{"compound": "β-InSe", "space_group": "P63/mmc", "system": "P substituting for Se, 1 in 16", "method": "PBE+D3(BJ)", "unit cell dimension a [Å]": 4.048, "lattice parameter c [Å]": 16.56, "avg. dopant–NN distance (3 neighbors) [Å]": 2.518, "relative variation of the volume per atom [%]": -1.017}
{"compound": "ScKBr₄", "space_group": "Cmmm", "method": "DFT (PBE)", "unit cell dimension a [Å]": 10.12, "b-axis lattice constant [Å]": 10.63, "lattice parameter c [Å]": 4.127, "mass density [g/cm³]": 3.019, "mean NN distance [Å]": 2.747, "minimum interatomic distance [Å]": 2.594}
{"compound": "ZnCaO₂", "space_group": "P4̄m2", "system": "point defect Sn_Zn, 1-in-8 replacement", "method": "DFT (PBEsol)", "unit cell dimension a [Å]": 3.841, "lattice parameter c [Å]": 3.667, "avg. dopant–NN distance (4 neighbors) [Å]": 2.220, "relative variation of the volume per atom [%]": 4.815}
{"compound": "GaIn₂YN₄", "space_group": "Cm", "method": "r2SCAN meta-GGA", "unit cell dimension a [Å]": 12.77, "b-axis lattice constant [Å]": 3.539, "lattice parameter c [Å]": 6.080, "mass density [g/cm³]": 6.097, "mean NN distance [Å]": 2.067, "lattice angle β of the conventional cell [deg]": 118.3}
{"compound": "ZnCd₂Te₃", "space_group": "I4̄m2", "system": "point defect Al_Zn, 1-in-5 replacement", "method": "DFT (PBEsol)", "unit cell dimension a [Å]": 4.508, "lattice parameter c [Å]": 19.22, "avg. dopant–NN distance (4 neighbors) [Å]": 2.700, "relative variation of the volume per atom [%]": 1.438}
{"compound": "YSc2InN4", "space_group": "I-4m2", "method": "DFT (PBEsol)", "unit cell dimension a [Å]": 4.626, "lattice parameter c [Å]": 9.233}
{"compound": "AlGaP₂", "space_group": "P3m1", "system": "point defect Sn_Al, 1-in-9 replacement", "method": "DFT (PBEsol)", "unit cell dimension a [Å]": 3.881, "lattice parameter c [Å]": 6.307, "avg. dopant–NN distance (4 neighbors) [Å]": 2.527, "relative variation of the volume per atom [%]": 1.321}
{"compound": "Fe₂SrAs₂", "space_group": "I4/mmm", "method": "DFT (PBE)", "remark": "doubtful", "unit cell dimension a [Å]": 3.968, "lattice parameter c [Å]": 11.61, "expt.": "a = 3.929, c = 12.317 Å (ThCr2Si2 type, single crystal, 250 K, single-crystal x-ray diffraction)"}
{"compound": "ZnCdTe₂", "space_group": "Pmm2", "system": "point defect Cl_Te (site 4 of 6), 8.33% Cl substitution", "method": "DFT (PBE)", "unit cell dimension a [Å]": 4.583, "b-axis lattice constant [Å]": 4.580, "lattice parameter c [Å]": 19.21, "avg. dopant–NN distance (4 neighbors) [Å]": 3.042, "relative variation of the volume per atom [%]": 2.521}
{"compound": "Zn₂PdAu", "space_group": "Fm3̄m", "method": "DFT (PBE)", "unit cell dimension a [Å]": 6.249, "mass density [g/cm³]": 11.82, "mean NN distance [Å]": 2.706, "minimum interatomic distance [Å]": 2.706}
{"compound": "SnZnNiFe", "space_group": "P4mm", "method": "DFT (PBE)", "unit cell dimension a [Å]": 3.017, "lattice parameter c [Å]": 6.381, "mass density [g/cm³]": 8.537, "mean NN distance [Å]": 2.600, "minimum interatomic distance [Å]": 2.544}
{"compound": "Cd₅Mg₃Se₂Te₆", "space_group": "Cm", "method": "DFT-LDA", "unit cell dimension a [Å]": 7.703, "b-axis lattice constant [Å]": 4.447, "lattice parameter c [Å]": 29.12}